At the r2SCAN+rVV10 level, NiPTe [Pbcn] shows a calculated E_gap of 0.00 eV.
At the r2SCAN+U level, Np2BrF6 [C2/m] shows a nearest-neighbour bond length d(Np–F) of 2.25 Å and a nearest-neighbour bond length d(Np–Br) of 2.85 Å.